Calculated properties

Crystal, System, Functional, Remark, "Si-S distance of the bond formed in the reaction, in the product geometry [Å]"
OH-terminated amorphous SiO2 (4.1 OH nm⁻²), "reaction OH* + OctSH → C8H17S* + H2O (OctSH = 1-octanethiol), 2.90 nm² supercell", r2SCAN+rVV10, one patch of a glass that a learned potential made; the slab has a lower form, 2.09